First-principles data

Crystal & Case & Functional & Remark & Result \\
\hline
polar orthorhombic (Pca21) Hf$_{0.5}$Zr$_{0.5}$O$_2$ with Ca on 3.12% of the cation sites and compensating vacancies on 1.56% of the O sites & (001) film, biaxial strain ε = -3%, one Zr$_{16}$Hf$_{15}$CaO$_{63}$ quasirandom cell, lowest-lying unconstrained +P to −P path found, 32 f.u. & PBEsol & not checked against measurements; the path passes a structure below both polar states & switching barrier E$_b$ 23.5 meV per formula unit \\
wurtzite AlN alloyed with La at 8.33% of the cation sites & (0001) film, biaxial strain ε = +1%, one Al$_{44}$La$_4$N$_{48}$ quasirandom cell, lowest-lying unconstrained +P to −P path found, 48 f.u. & r2SCAN+rVV10 & not checked against measurements & switching barrier E$_b$ 58.0 meV per formula unit \\
wurtzite AlN alloyed with Gd at 16.7% of the cation sites & (0001) film, -1% biaxial strain, Al$_{40}$Gd$_8$N$_{48}$ SQS cell, homogeneous polarization switching via the h-BN-like structure & PBEsol & not checked against measurements & switching barrier E$_b$ 452.6 meV per formula unit; total energy change on polarization reversal with the dopant configuration frozen 7.3 meV per formula unit \\
wurtzite Al$_{0.67}$Sc$_{0.33}$N alloyed with B at 16.7% of the cation sites & (0001) film, biaxial strain ε = +2%, one Al$_{24}$Sc$_{16}$B$_8$N$_{48}$ quasirandom cell, lowest-lying unconstrained +P to −P path found, 48 f.u. & r2SCAN+rVV10 & not checked against measurements & switching barrier E$_b$ 63.5 meV per formula unit \\
oxygen-deficient, aluminum-doped HfO$_2$ in the polar Pca21 structure (compensating vacancies on 1.56% of O sites, dopants on 6.25% of cation sites and filling adjacent cation layers one by one along the c axis) & stress-free Hf$_{30}$Al$_2$O$_{63}$ supercell, lowest-barrier unconstrained polarization reversal pathway found in 32 f.u. & r2SCAN & not checked against measurements & switching barrier E$_b$ 53.4 meV per formula unit \\
polar orthorhombic HfO$_2$ (space group Pca2₁) & (011)-oriented layer strained biaxially by -2%, whole-crystal polarization flip where former spacer layers turn polar and former polar layers turn into spacers & HSE06 on r2SCAN+rVV10 geometries & not checked against measurements & switching barrier E$_b$ 66.2 meV per formula unit \\
La- and Nb-codoped o-ZrO$_2$ (Pca2₁), La at 6.25% and Nb at 6.25% of the cation sublattice & fully relaxed, one Zr$_{28}$La$_2$Nb$_2$O$_{64}$ SQS, lowest unconstrained polarization switching pathway found for 32 f.u. & r2SCAN+rVV10 & not checked against measurements; its saddle is one of uniform reversal & switching barrier E$_b$ 19.1 meV per formula unit \\
wurtzite GaN alloyed with In at 16.7% of the cation sites & fully relaxed, one Ga$_{40}$In$_8$N$_{48}$ SQS, lowest unconstrained polarization switching pathway found for 48 f.u. & r2SCAN+rVV10 & not checked against measurements & switching barrier E$_b$ 119.7 meV per formula unit \\
polar orthorhombic (Pca21) Hf$_{0.5}$Zr$_{0.5}$O$_2$ with La on 6.25% of the cation sites and compensating vacancies on 1.56% of the O sites & zero stress, single Hf$_{15}$Zr$_{15}$La$_2$O$_{63}$ SQS cell, homogeneous polarization switching with polar and spacer layers interchanged & r2SCAN+rVV10 & not checked against measurements & switching barrier E$_b$ 53.3 meV per formula unit; total energy change on polarization reversal with the dopant configuration frozen 29.6 meV per formula unit; switched charge density along c divided by two (P$_s$) 46.2 μC/cm2 \\
polar orthorhombic ZrO$_2$ containing Ge on 3.12% of cation sites and uncompensated V_O on 3.12% of O sites & zero external stress, single Zr$_{31}$GeO$_{62}$ SQS cell, concerted ferroelectric switching via tetragonal geometry & HSE06 on r2SCAN+rVV10 geometries & not checked against measurements & switching barrier E$_b$ 32.1 meV per formula unit \\
charge-compensated Y/Sc co-doped polar orthorhombic HfO$_2$ (Pca2_1) with Y on 3.12% and Sc on 3.12% of cation sites and vacancies on 1.56% of O sites & zero stress, single Hf$_{30}$YScO$_{63}$ SQS cell, homogeneous polarization switching with polar and spacer layers interchanged & PBEsol & not checked against measurements; another path to the same state is lower & switching barrier E$_b$ 96.5 meV per formula unit \\
wurtzite GaN alloyed with B at 16.7% of the cation sites & (0001) film, -2% biaxial strain, Ga$_{40}$B$_8$N$_{48}$ SQS cell, homogeneous polarization switching via the h-BN-like structure & r2SCAN+rVV10 & not checked against measurements & switching barrier E$_b$ 458.0 meV per formula unit; total energy change on polarization reversal with the dopant configuration frozen 5.1 meV per formula unit \\